Calculated properties

r2SCAN meta-GGA run on pyrite-type ferrous fluoride, V_F⁰ defect, simulation box of 24 atoms finished: calculated gap between filled and empty levels = 0.000 eV
HSE06 hybrid DFT run on BaSiO3 (space group P212121) finished: volume = 16.2 Å³/atom
BEEF-vdW run on ScGaAl (space group Pnma), (100) surface, 9.9 Å film finished: work function = 3.06 eV
r²SCAN+SOC run on Mg4Bi3 (space group I-43d, no. 220), Bi_Mg⁰ defect, Bi-rich limit, 28-atom supercell finished: formation energy = 0.70 eV
PBEsol+D3 run on MgZn2Se2Te (space group P3m1), neutral Te vacancy (next to 3 Mg and 1 Zn), 48-atom cell, from the pure elements (remark: doubtful: it includes the strain energy of another functional's geometry) finished: formation energy = 3.02 eV
r²SCAN+SOC run on aluminum (Al) (space group I4/mmm, no. 139), Au_Al defect, 1-in-36 replacement (remark: doubtful: it includes the strain energy of another functional's geometry) finished: substitution energy = -0.51 eV
r2SCAN meta-GGA run on D022 niobium trialuminide finished: density of states within about 0.4 eV of the Fermi level = 0.157 states/eV per atom
rVV10 run on HgTeSe2 (space group C2/m, no. 12), isolated sheet, 5-layer stack finished: calculated band gap = 0.26 eV
HSE06 hybrid DFT run on CuGa2AsSe2 (110) surface (space group Cmc21, no. 36), 11.9 Å thick film finished: surface energy = 0.29 J/m2
r2SCAN meta-GGA run on ScIrO4 (001) surface (space group P21/c, no. 14), 10.6 Å thick film finished: surface energy = 1.37 J/m2
N12 run on LaCu2GeSi (space group I4mm, no. 107), Bi_Si defect, 1-in-5 replacement (remark: doubtful: it includes the strain energy of another functional's geometry) finished: substitution energy = 1.16 eV
HSE12s run on Sc6Ru5Fe (space group C2/m), Pd substituting for Ru (site 1 of 3), 1 in 10 finished: density of states within about 0.4 eV of the Fermi level = 0.423 states/eV per atom, spin polarisation near the Fermi level = -10.64 %, net spin moment of the cell = 5.51 μB, largest spin moment on one atom = 3.449 μB